DFT results

wurtzite AlN in P63mc, Si on Al's site next to Zr on Al's site by PBE0 (remark: the host may rearrange around Si_Al–Zr_Al(-1)) → (-1/0) charge transition level above the VBM 5.37 eV
NaCaSiO3(OH) in P21, Al on Si's site by r2SCAN with HSE06 band edges (remark: further charges may be stable) → (-1/0) charge transition level above the VBM 1.95 eV, (-1/0) charge transition level below the CBM 4.35 eV
Mg3TeO6 in R-3, F on O's site, site 18f at 0.03 0.2 0.4 by HSE06 (remark: further charges may be stable) → (-1/+1) charge transition level above the VBM 3.80 eV, (-1/+1) charge transition level below the CBM 1.30 eV
monoclinic NaSbS₂, H at an interstitial site (Hᵢ) by r2SCAN with HSE06 band edges → (-1/+1) charge transition level above the VBM 0.78 eV, (-1/+1) charge transition level below the CBM 0.79 eV